Within r2SCAN+rVV10, Cl$_{2}$LuO$_{2}$Tl (P2$_{1}$/m) is found to have a mean atomic volume of 21 A^3/atom.
Within r2SCAN, the Ac-Au-Zn compound AcAuZn (P6$_{3}$/mmc) is found to have a mean atomic volume of 25 A^3/atom.
Within r2SCAN+rVV10, the potassium silver calcium bromide K$_{2}$Ag$_{3}$Ca$_{3}$Br$_{11}$ (Cm) is found to have a mean atomic volume of 30 A^3/atom.
the Mg-Rh-Pd-Sn compound Mg$_{2}$Rh$_{2}$PdSn$_{4}$ (P3m1) was studied in r2SCAN, where its mean atomic volume equals 21 A^3/atom.